First-principles data

compound; system; functional; remark; net s spin on the atom (in its PAW sphere) [electrons]; net p spin on the atom (in its PAW sphere) [electrons]; net d spin on the atom (in its PAW sphere) [electrons]
amorphous InGaZnO4 (cooled at 3 K/ps); "In atom (neighbours O at 2.05, 2.13, 2.14, 2.17 and 2.41 Å; nearest metal Ga at 3.05 Å; 3.35 Å from the defect) at interstitial H (charge 0; as H on metal; nearest metals Zn at 1.8 Å, Ga at 2.7 Å, Zn at 2.8 Å, Ga at 3.1 Å and Ga at 3.2 Å)"; r²SCAN; "a learned potential made the glass; this form is never the stable one in HSE06"; -0.001; -0.001; 0.000